When NiIr2 (Immm, no. 71) is calculated with r²SCAN, the lowest optical phonon at the zone centre (negative if imaginary) is 149.3 cm⁻¹, the electron-phonon coupling constant λ is 0.371 and the electrons' mean free path at 300 K is 5.952 nm.